DFT results

Cu₅ScY₄ (space group P4/mmm, tetragonal) by DFT (PBEsol) => calculated VBM–CBM gap 0.00 eV
(112̄0)-oriented PbMgS₂ surface (space group R3̄m, rhombohedral), t_film = 3.9 Å by HSE06 hybrid DFT => calculated VBM–CBM gap 3.51 eV
(100)-oriented nickel(II) telluride surface (space group I4/m, tetragonal), t_film = 13.6 Å by optB88-vdW => calculated VBM–CBM gap 0.00 eV
Ti₂CaBaO₆ (space group Pmm2, orthorhombic) by GW (G0W0 from r2SCAN) => calculated VBM–CBM gap 3.98 eV